crystal & case & method & remark & isotropic ¹¹⁹Sn hyperfine coupling a [MHz] & axial ¹¹⁹Sn hyperfine coupling b (A∥ = a + 2b) [MHz] \\
\hline
rutile O2Sn & Ta–Ga defect pair (TaSn–GaSn), charge +1, spin 1/2, about Cs symmetry, nucleus: Sn with 6 O at 2.06 to 2.07 Å, 4.66 Å from the atom with the most spin & DD-PBE0 on HSE06 geometries & the isotropic part lacks core polarization & 13.4 & 0.38 \\